Compound & Space group & Case & Theory & Sn isomer shift δ (vs. CaSnO3 or SnO2) [mm/s] & QS(Sn) [mm/s] & tin electric field gradient (Vzz) [×10²¹ V/m²] & Asymmetry parameter η of the Sn EFG tensor \\
\hline
Na4MnSn3S8 & R-3m & 119Sn Mössbauer spectrum & r²SCAN & 2.20 & -0.35 & 4.17 & 0.21 \\
La2IrSn & P21/m & 119Sn Mössbauer spectrum & r²SCAN & 2.03 & -1.56 & 18.3 & 0.45 \\
KSnAs (potassium tin arsenide) & P6_3mc & 119Sn Mössbauer spectrum & r²SCAN+rVV10 & 2.36 & 1.40 & -16.9 & 0.00 \\
SnI2O6F2 & P2_1 & 119Sn Mössbauer spectrum & r²SCAN+rVV10 & -0.09 & 0.28 & -3.30 & 0.50 \\